Crystal & System & Functional & Remark & Result \\
\hline
reaction of H2O2 with Y(OH)2(H2O)–OY(OH)2(H2O) (model compound for Y2O3) in water that cleaves the Y–O linkage but not the reagent's O–O bond & 3 added explicit waters, c(etchant) = 1 mol/L, via initial addition of the new group to the metal & ωB97M-V/SMD//B3LYP-D4 & this method missed its lab check; the metal has fewer neighbors than in many solids, so may react far more easily than its film; the metal may hold too few waters; ωB97M-V's barriers on metals are below measured ones; forms with a further bridge, which can be much lower, were left out & Gibbs energy barrier at 25 °C (largest rise from the reactants or any minimum reached first) 51.7 kJ/mol; log10 of the Eyring rate per bond in s⁻¹ (25 °C, 1 mol/L of etchant) 3.7 \\
the aqueous oxidation of the Si-Si bond of SiH2(OH)-Si(SiH3)3 (a cluster model of silicon) by HO2⁻ & 3 further explicit waters, etchant at 1 mol/L, multistep oxidation & PBE0-D3(BJ)/SMD//B3LYP-D4 & this method missed its lab check & Gibbs energy barrier at 25 °C (largest rise from the reactants or any minimum reached first) 45.3 kJ/mol; log10 of the Eyring rate per bond in s⁻¹ (25 °C, 1 mol/L of etchant) 4.9 \\
aqueous Si(OH)3-OPO(OH)2 + H3PO4 reaction (Si–O cleavage, cluster model of phosphosilicate glass) & 3 added explicit waters, c(etchant) = 1 mol/L, associative path instead of the lowest path located & ωB97M-V/SMD//B3LYP-D4 & this method missed its lab check & Gibbs energy barrier at 25 °C (largest rise from the reactants or any minimum reached first) 37.2 kJ/mol \\
reaction of NH2O⁻(aq) with the low-k SiOCH model cluster SiF3-CH3 that cleaves the Si–C bond & extra explicit waters: 3, etchant: 1 M, mechanism: associative & r2SCAN-D4/SMD//B3LYP-D4 & this method missed its lab check & Gibbs energy barrier at 25 °C (largest rise from the reactants or any minimum reached first) 121.1 kJ/mol; log10 of the Eyring rate per bond in s⁻¹ (25 °C, 1 mol/L of etchant) -8.4 \\
attack of H3PO4(aq) that breaks the Si–N bond of SiF3-NHSiH3 (a cluster representing silicon nitride) & extra explicit waters: 3, etchant: 1 M, mechanism: associative & PBE0-D3(BJ)/SMD//B3LYP-D4 & this method missed its lab check; ωB97M-V's Si-N barriers are far below those from measured etch rates & Gibbs energy barrier at 25 °C (largest rise from the reactants or any minimum reached first) 42.0 kJ/mol; log10 of the Eyring rate per bond in s⁻¹ (25 °C, 1 mol/L of etchant) 5.4 \\
scission of the Si-N bond of Si(NHSiH3)2(OH)-NHSiH3 (a Si3N4 model cluster) by HF2⁻ in aqueous solution & extra explicit waters: 3, etchant: 1 M, mechanism: associative & DLPNO-CCSD(T)/CBS//B3LYP-D4 plus ωB97M-V/SMD solvation & this method missed its lab check; ωB97M-V's Si-N barriers are far below those from measured etch rates & Gibbs energy barrier at 25 °C (largest rise from the reactants or any minimum reached first) 60.8 kJ/mol; log10 of the Eyring rate per bond in s⁻¹ (25 °C, 1 mol/L of etchant) 2.1 \\
acid hydrolysis of the Al–N bond in the AlN cluster model Al(OH)2(H2O)-NHAl(OH)2(H2O) by aqueous H3O⁺ & with 3 extra water molecules treated explicitly, 1 mol L⁻¹ etchant, via hydrolysis & ωB97M-V/C-PCM//B3LYP-D4 & this method missed its lab check; the metal has fewer neighbors than in many solids, so may react far more easily than its film; the metal may hold too few waters; ωB97M-V's barriers on metals are below measured ones; forms with a further bridge, which can be much lower, were left out & Gibbs energy barrier at 25 °C (largest rise from the reactants or any minimum reached first) 52.5 kJ/mol; log10 of the Eyring rate per bond in s⁻¹ (25 °C, 1 mol/L of etchant) 3.6 \\
aqueous cleavage of the Si-P bond of SiH2(OH)-PH2 (a cluster model of phosphorus-doped silicon) by HF & extra explicit waters: 3, etchant: 1 M, mechanism: associative & ωB97M-V/C-PCM//B3LYP-D4 & this method missed its lab check & Gibbs energy barrier at 25 °C (largest rise from the reactants or any minimum reached first) 62.2 kJ/mol; log10 of the Eyring rate per bond in s⁻¹ (25 °C, 1 mol/L of etchant) 1.9 \\
aqueous-phase Si–H bond breaking induced by the NH2O⁻ ion in the Si native-oxide model cluster Si(OSiH3)3–H & 3 added explicit waters, c(etchant) = 1 mol/L, associative path instead of the lowest path located & ωB97M-V/C-PCM//B3LYP-D4 & this method missed its lab check & Gibbs energy barrier at 25 °C (largest rise from the reactants or any minimum reached first) 62.8 kJ/mol \\
aqueous oxidation of the Si-H bond of Si(OSiH3)3-H (a cluster model of silicon's native oxide) by HOCl & 1 M etchant, +3 explicit H2O, multi-step oxidation & r2SCAN-D4/SMD//B3LYP-D4 & this method missed its lab check & Gibbs energy barrier at 25 °C (largest rise from the reactants or any minimum reached first) 68.9 kJ/mol; log10 of the Eyring rate per bond in s⁻¹ (25 °C, 1 mol/L of etchant) 0.7 \\
aqueous cleavage of the Sn-O bond of Sn(OH)3-OGa(OH)2(H2O) (a cluster model of an oxide of In, Ga, Zn or Sn, such as IGZO or ITO) by HF2⁻ & 3 additional explicit water molecules, 1 M etchant, alternative to the lowest pathway found, incoming group binds to the metal first & PBE0-D3(BJ)/SMD//B3LYP-D4 & this method missed its lab check; the metal has fewer neighbors than in many solids, so may react far more easily than its film; the metal may hold too few waters; ωB97M-V's barriers on metals are below measured ones; forms with a further bridge, which can be much lower, were left out & Gibbs energy barrier at 25 °C (largest rise from the reactants or any minimum reached first) 43.8 kJ/mol \\
the aqueous cleavage of the Si-H bond of SiH(SiH3)2-H (a cluster model of silicon) by water & 3 further explicit waters, in pure water, an alternative to the lowest path found, direct path with no adduct & ωB97M-V/C-PCM//B3LYP-D4 & this method missed its lab check & Gibbs energy barrier at 25 °C (largest rise from the reactants or any minimum reached first) 138.4 kJ/mol \\
aqueous oxidation of the Si-Si bond of Si(SiH3)(OH)2-SiH3 (a cluster model of silicon) by peracetic acid with HF & nonconcerted oxidation, 3 additional explicit H₂O, 1 M preformed etchant complex & LC-ωPBE-D3(BJ)/SMD//B3LYP-D4 & this method missed its lab check & Gibbs energy barrier at 25 °C (largest rise from the reactants or any minimum reached first) 92.0 kJ/mol; log10 of the Eyring rate per bond in s⁻¹ (25 °C, 1 mol/L of preassociated etchant) -3.3 \\
aqueous cleavage of the Si-Si bond of SiH3-SiH3 (a cluster model of silicon) by HF2⁻ with NH4⁺ & 3 more explicit waters, c(etchant) = 1 mol/L, etchant preassembled, direct reaction with no adduct, alternative to the lowest route found & PBE0-D3(BJ)/SMD//B3LYP-D4 & this method missed its lab check & Gibbs energy barrier at 25 °C (largest rise from the reactants or any minimum reached first) 108.4 kJ/mol \\
aqueous cleavage of the Si-O bond of Si(OH)F2-OSiH3 (a cluster model of SiO2) by water (helped by NH4⁺) & extra explicit waters: 3, etchant: 1 M, mechanism: associative & ωB97M-V/SMD//B3LYP-D4 & this method missed its lab check & Gibbs energy barrier at 25 °C (largest rise from the reactants or any minimum reached first) 50.2 kJ/mol; log10 of the Eyring rate per bond in s⁻¹ (25 °C, 1 mol/L of etchant) 4.0; log10 of the second-order Eyring rate constant per bond in L mol⁻¹ s⁻¹ (25 °C, dilute limit) 4.0 \\
aqueous cleavage of the Si-Sb bond of SiH2(OH)-SbH2 (a cluster model of antimony-doped silicon) by OH⁻ & 3 additional explicit water molecules, 1 M etchant, direct pathway without an adduct, not the lowest path found & LC-ωPBE-D3(BJ)/SMD//B3LYP-D4 & this method missed its lab check & Gibbs energy barrier at 25 °C (largest rise from the reactants or any minimum reached first) 63.5 kJ/mol \\
Si(NH2)2(OH)-NH2 + H2O reaction in aqueous solution (Si–N cleavage, silicon nitride cluster model) & model with 3 extra explicit waters, reacting associatively in pure water & PBE0-D3(BJ)/SMD//B3LYP-D4 & this method missed its lab check; ωB97M-V's Si-N barriers are far below those from measured etch rates & Gibbs energy barrier at 25 °C (largest rise from the reactants or any minimum reached first) 49.2 kJ/mol; log10 of the Eyring rate per bond in s⁻¹ (25 °C, in pure water) 4.2 \\
Si-Si scission by H2F3⁻(aq) (Si model cluster: Si(SiH3)2(OH)-SiH3) & extra explicit waters: 3, etchant: 1 M, mechanism: associative & r2SCAN-D4/SMD//B3LYP-D4 & this method missed its lab check & Gibbs energy barrier at 25 °C (largest rise from the reactants or any minimum reached first) 75.9 kJ/mol; log10 of the Eyring rate per bond in s⁻¹ (25 °C, 1 mol/L of etchant) -0.5 \\
nucleophilic cleavage of the Ge–H bond in GeH(GeH3)F–H (a cluster model for Ge) by the F⁻ anion in aqueous media & extra explicit waters: 3, etchant: 1 M, mechanism: associative & ωB97M-V/SMD//B3LYP-D4 & this method missed its lab check; a lower path may exist; ωB97M-V's barriers for Ge and SiGe are far above those from measured etch rates & Gibbs energy barrier at 25 °C (largest rise from the reactants or any minimum reached first) 163.2 kJ/mol; log10 of the Eyring rate per bond in s⁻¹ (25 °C, 1 mol/L of etchant) -15.8; log10 of the second-order Eyring rate constant per bond in L mol⁻¹ s⁻¹ (25 °C, dilute limit) -15.8 \\
aqueous cleavage of the Al-O bond of [C2H8AlO8]⁺ (SMILES O=C1[O][Al+:1](<-[OH2])(<-[OH2])(<-[OH2])(<-[OH2:2])[O]C1=O, between its mapped atoms) by water & neat H₂O, water-exchange pathway, 3 added explicit H₂O & PBE0-D3(BJ)/SMD//B3LYP-D4 & this method missed its lab check; ωB97M-V's barriers on metals are below measured ones & Gibbs energy barrier at 25 °C (largest rise from the reactants or any minimum reached first) 32.4 kJ/mol; log10 of the Eyring rate per bond in s⁻¹ (25 °C, in pure water) 7.1 \\
aqueous-phase scission of the tantalum–oxygen bond in TaO(OH)2-OTaO(OH)2 (a molecular model for Ta2O5) by the Cl⁻ ion & 3 added explicit waters, c(etchant) = 1 mol/L, via initial addition of the new group to the metal & ωB97M-V/SMD//B3LYP-D4 & this method missed its lab check; the metal has fewer neighbors than in many solids, so may react far more easily than its film; the metal may hold too few waters; ωB97M-V's barriers on metals are below measured ones; forms with a further bridge, which can be much lower, were left out & Gibbs energy barrier at 25 °C (largest rise from the reactants or any minimum reached first, even off the path) 63.6 kJ/mol; log10 of the Eyring rate per bond in s⁻¹ (25 °C, 1 mol/L of etchant) 1.6 \\
breaking of the Ga-N bond in a cluster model of GaN, Ga(OH)2(H2O)-NH2, on reaction with OH⁻ in the aqueous phase & with 3 extra water molecules treated explicitly, 1 mol L⁻¹ etchant, via hydrolysis & ωB97M-V/SMD//B3LYP-D4 & this method missed its lab check; the metal has fewer neighbors than in many solids, so may react far more easily than its film; the metal may hold too few waters; ωB97M-V's barriers on metals are below measured ones & Gibbs energy barrier at 25 °C (largest rise from the reactants or any minimum reached first) 4.1 kJ/mol; log10 of the Eyring rate per bond in s⁻¹ (25 °C, 1 mol/L of etchant) 12.1 \\
reaction of H2O2 with Si(OSiH3)2F–OSiH3 (model compound for SiO2) in water that cleaves the Si–O linkage but not the reagent's O–O bond & extra explicit waters: 3, etchant: 1 M, mechanism: associative & r2SCAN-D4/SMD//B3LYP-D4 & this method missed its lab check & Gibbs energy barrier at 25 °C (largest rise from the reactants or any minimum reached first) 76.7 kJ/mol; log10 of the Eyring rate per bond in s⁻¹ (25 °C, 1 mol/L of etchant) -0.6 \\
Si-Si scission by H2O(l) (Si model cluster: Si(SiH3)(OH)F-SiH3) & model with 3 extra explicit waters, reacting associatively in pure water & DLPNO-CCSD(T)/CBS//B3LYP-D4 plus ωB97M-V/SMD solvation & this method missed its lab check & Gibbs energy barrier at 25 °C (largest rise from the reactants or any minimum reached first) 95.3 kJ/mol; log10 of the Eyring rate per bond in s⁻¹ (25 °C, in pure water) -3.9 \\